Simulation summary

short-circuited Pt(001)/BaTiO3(001)/Pt(001) capacitor with a tetragonal P4mm film, 17 cation planes thick, ending in BaO, fcc Pt strained to fit the film, abrupt single-domain model, with Sr in place of all the outermost cations at its top interface, polarized toward the top interface, at the interface that the polarization points toward / r²SCAN+rVV10 (remark: not checked against measurements) / height of the first electrode layer above the film's outermost cations 2.91 angstrom / out-of-plane buckling of the electrode's atomic layer adjacent to the film 0.12 angstrom / Bader charge per unit area of the electrode half nearer the interface -1.63 e/nm² / mean Bader charge on the outermost oxygen atoms of the film -1.21 e / maximum O–cation rumpling at the film's termination (positive for O outward) 0.06 angstrom
a shorted capacitor of polar (Pca21) Hf0.5Zr0.5O2 (001) between N-ended TiN(111) electrodes, 8 cation planes thick, ordered alloy, rock-salt TiN strained to fit the film, abrupt single-domain model, polarization counted from cubic fluorite, at the interface that the polarization points away from / r²SCAN+rVV10 (remark: not checked against measurements; an electrode reconstructed) / height of the first electrode layer above the film's outermost cations 3.66 angstrom / out-of-plane buckling of the electrode's atomic layer adjacent to the film 0.26 angstrom / Bader charge per unit area of the electrode half nearer the interface 2.69 e/nm² / mean Bader charge on the outermost oxygen atoms of the film -1.28 e / maximum O–cation rumpling at the film's termination (positive for O outward) 1.37 angstrom
shorted Al0.86Sc0.14N thin-film capacitor (wurtzite structure, (0001) orientation) with WN(0001) electrodes terminated by tungsten, 8 cation planes thick, ordered alloy with zigzag chains of the rarer cation, NiAs-type WN strained to fit the film, abrupt single-domain model, at the interface that the polarization points toward / r²SCAN+rVV10 (remark: not checked against measurements) / height of the first electrode layer above the film's outermost cations 2.61 angstrom / out-of-plane buckling of the electrode's atomic layer adjacent to the film 0.29 angstrom / Bader charge per unit area of the electrode half nearer the interface -4.54 e/nm² / mean Bader charge on the outermost nitrogen atoms of the film -2.31 e / maximum N–cation rumpling at the film's termination (positive for N outward) -0.45 angstrom
shorted Hf0.5Zr0.5O2-based FeCAP (Pca21 phase, (001) orientation) with CoSi2(001) electrodes terminated by silicon, 8 cation planes thick, ordered alloy, fluorite-type CoSi2 strained to fit the film, abrupt single-domain model, polarization counted from cubic fluorite, with 1/2 O added and 1/2 H added for each outermost cation at its top interface, polarized toward the top interface, at the interface that the polarization points away from / r²SCAN+rVV10 (remark: not checked against measurements; the electrode is strained by up to 5.1%; an electrode reconstructed) / height of the first electrode layer above the film's outermost cations 2.80 angstrom / out-of-plane buckling of the electrode's atomic layer adjacent to the film 0.12 angstrom / Bader charge per unit area of the electrode half nearer the interface 3.85 e/nm² / mean Bader charge on the outermost oxygen atoms of the film -1.50 e / maximum O–cation rumpling at the film's termination (positive for O outward) 1.18 angstrom